Calculated properties

tetragonal MgZr3N4 (#139), isolated Fe impurity | PBEsol | solution energy of Fe on the Mg site: 1.39 eV | solution energy of Fe on the Mg site at saturation: 1.39 eV | change in supercell volume on replacing one magnesium atom with iron: -1.3 Å³